With DFT-PBEsol, we obtain for Ga8P4As3Sb [P3m1] a reflectance at 589 nm of 38.79 %, an optical constant n at 589 nm of 4.263, an imaginary refractive index (589 nm) of 0.399, an optical constant n at 193 nm of 1.091 and an imaginary refractive index (193 nm) of 2.610.
With GW (G0W0@HSE06), we obtain for BaCuAlF₆ [P312, #149] (1.5 GPa) a calculated electronic band gap of 5.33 eV.
Calculations on LiNaAl2Se4 [Pmm2] with DFT-HSE06 yield a calculated electronic band gap of 2.82 eV.
Calculations on BiSbTe2Se2 [Cm] (at 0.5 GPa) with DFT-PBEsol (remark: doubtful: the cell's symmetry or starting geometry may have kept it from a lower structure) yield a volume of 31.2 Å^3/atom.